PBEsol run on columnar-ordered In-substituted wurtzite AlN (In on 25% of cation sites, filled columns parallel to the c axis), single-domain configuration, supercell of Al36In12N48, σij = 0 for all components (remark: not checked against measurements) finished: elastic modulus C11 = 323 GPa, elastic modulus C12 = 129 GPa, elastic modulus C13 = 101 GPa, elastic modulus C33 = 324 GPa, elastic modulus C44 = 89 GPa
PBEsol run on monoclinic Ga2O3, Pt interstitial, in the energetically most favorable arrangement on its migration route (remark: not checked against measurements) finished: lowest principal value of the force dipole tensor at defect charge q = 0 (positive when it dilates the crystal) = 14.7 eV, middle principal value of the elastic dipole tensor Pij at q = 0 (positive = expands the crystal) = 19.9 eV, largest principal value of the elastic dipole tensor in charge state 0 (positive for lattice expansion) = 25.9 eV
LAK on r²SCAN geometries run on a-In-Ga-O (cation ratio In:Ga = 1:1), Ga atom (bonded to 4 O; 3.60 Å from the defect) at an O vacancy holding one H (charge -1; as H on metal; the missing O was bonded to 3 In and 1 Ga; nearest metals In at 2.0 Å, Ga at 2.1 Å, In at 2.2 Å, In at 2.4 Å and Ga at 3.2 Å) (remark: such values missed their lab check; a learned potential made the glass; it may ionize in a larger cell; metals trap two of the electrons, and in HSE06 such forms are almost never as stable as charge +1) finished: C_Q (e²qQ/h) of ⁷¹Ga = 18.6 MHz
HSE06 run on CaCu2Si2 (I4/mmm), r2SCAN structure finished: ρλ along the a axis at constant λ = 14.1 ×10⁻¹⁶ Ω m², resistivity–mean free path product for transport along c, constant-λ approximation = 10.0 ×10⁻¹⁶ Ω m², ρλ (constant λ, from direction-averaged σ) = 12.4 ×10⁻¹⁶ Ω m²
r2SCAN run on non-crystalline In2O3, O atom (bonded to 3 In; 2.33 Å from the defect) at interstitial H (charge +1; as a hydroxyl; nearest metals In at 2.7 Å, In at 2.7 Å, In at 2.7 Å, In at 2.8 Å and In at 2.9 Å) (remark: not checked against measurements; a learned potential made the glass; without the cell's charged background, about 0.2 eV higher per unit of positive charge; with the core hole its sign may differ) finished: initial-state O 1s core-level binding energy shift relative to the O average in the defect-free film = 0.06 eV, initial-state oxygen 1s core-electron binding energy minus that of the same atom without the defect = 0.12 eV
rev-vdW-DF2//r²SCAN+rVV10 run on AlN(0001), with NH2 on three in four of the top Al atoms and NH3 on the rest, reaction N-H* + MoCl5 → N-MoCl4* + HCl, 1.00 nm² cell (remark: not checked against measurements; other bonds change too; the polar slab has an unscreened field) finished: adsorbed-product state energy with respect to the isolated reactants = -1.94 eV, net reaction energy with reactants and products at infinite separation = -1.54 eV, by-product desorption energy = 0.40 eV
B3LYP-D4/C-PCM with no outer waters run on [Cu(C5H7NO4)(H2O)]− in water, distorted T-shaped, singlet, ligand bound by 1 amine N and 1 carboxyl O; ligand, in any protonation state: L-glutamate finished: distance from the most positive H to its bonded O atom = 0.971 Å, vibrational ZPE = 404.3 kJ mol⁻¹, coordination number of copper = 3
r²SCAN+rVV10 run on glassy HfSiO4, reaction Si-O + H2O → Si-OH + H-O of one molecule with one Si-O bond, attack at the Si of one SiO4 unit, 1.62 Å bond taken as typical, leaving O shared by 2 Si with a bridging angle of 133° (remark: this method missed its lab check on reaction energies; a learned potential made the glass; other bonds change too; the search is unsure in glasses with a metal) finished: energy of the product minus that of the free molecule plus the empty glass = 0.24 eV
harmonic transition-state theory on r²SCAN+rVV10//rev-vdW-DF2 run on dissociation of adsorbed WHBr4 into adsorbed WBr4 and H on W(110) (remark: the same calculation in rev-vdW-DF2 missed its lab check on barriers; only an estimate, as no saddle converged; a reactant or product has no intact minimum) finished: log10 of the reverse rate constant in s⁻¹ at 300 °C, per site at unit coverages = 4.8
PBEsol + Boltzmann transport with a constant mean free path run on L21 ScNi2In, r²SCAN geometry (remark: the same calculation in r2SCAN missed its lab check) finished: ordinary low-field Hall coefficient RH at 295 K (negative for electrons) = 0.979 ×10⁻¹⁰ m³/C
transition-state theory on optB88-vdW//r²SCAN+rVV10 run on amorphous Si3N4 with 4.3 NH2 and 4.3 NH per nm², MoO2Cl2 adsorbed on a full inhibitor layer of pinacolborane (bound by HBpin + H* → BC6H12O2* + H2; 1.7 per nm²), 1.16 nm² cell, gas at 10 Pa (remark: not checked against measurements; one patch of a glass that a learned potential made; the slab has a lower form; with estimated vibrations) finished: log10 of the equilibrium site occupancy (fraction of sites) by the intact molecule at 400 °C, neglecting reactions = -7.8
LC-ωPBE-D3(BJ)/SMD//B3LYP-D4 run on the aqueous cleavage of the Si-O bond of Si(OH)3-OSn(OH)3 (a cluster model of a silicate of Sn) by water (helped by H3PO4), 3 further explicit waters, etchant at 1 mol/L, associative path (remark: this method missed its lab check; the metal has fewer neighbors than in many solids, so may react far more easily than its film; the metal may hold too few waters; forms with a further bridge, which can be much lower, were left out) finished: Gibbs free energy of activation ΔG‡ at 25 °C for the greatest climb from the reactants or any previously reached minimum = 64.2 kJ mol⁻¹, lg(k/s⁻¹) per bond from Eyring theory at 25 °C and c(etchant) = 1 mol/L = 1.5
PBEsol on r²SCAN+rVV10 geometries run on free-standing wz-GaN(11-20) (bulk space group P6_3mc, thickness of 10 cation layers), HF coverage of 1 per 29 Å² on each side (remark: not checked against measurements; sensitive to the arrangement of H) finished: abs(E_vac(top face) − E_vac(bottom face)) = 0.00 eV
LAK on r²SCAN geometries run on low-density a-InGaZnO4 (ρ = 5.53 g/cm³), O atom (neighbours Ga at 1.82 Å (which has 4 O), In at 2.13 Å (3 O), In at 2.20 Å (6 O); 2.95 Å from the defect) at an O vacancy holding one H (charge -1; as H on metal; the missing O was bonded to 2 In and 1 Zn; nearest metals Zn at 1.7 Å, In at 1.7 Å, In at 2.3 Å, Zn at 3.2 Å and In at 3.3 Å) (remark: such values missed their lab check; a learned potential made the glass; metals trap two of the electrons, and in HSE06 such forms are almost never as stable as charge +1) finished: C_Q (e²qQ/h) of ¹⁷O = 5.25 MHz, EFG tensor asymmetry = 0.35
RPBE//r²SCAN+rVV10 run on H-passivated Si(111) (one H per top Si atom) in which 7.8 H/nm² have been swapped for I, 1.15 nm² surface cell (remark: r2SCAN+rVV10 missed its lab check on level shifts) finished: vacuum level shift relative to the unmodified surface, referenced to the electrostatic potential deep in the slab = 0.22 eV
rev-vdW-DF2 run on the reaction CH3CH(CH3)CH3* → CH3CH(CH2)CH3* + H* on Al/Ir-terminated IrAl(110) (remark: this method missed its lab check) finished: Ea from the adsorbed reactant = 0.74 eV, ETS relative to the gas-phase reactant = 0.25 eV